DFT results

| crystal | case | method | strain energy E_s [meV per atom] | uniaxial membrane stress (negative in compression) [N/m] |
|---|---|---|---|---|
| HfZrSn2Se8 | isolated sheet, uniaxially strained in-plane by +2.4%, normal to a shortest lattice vector, remaining dimensions unchanged | MACE-MPA-0 (machine-learned potential) | 3.785 | 1.139 |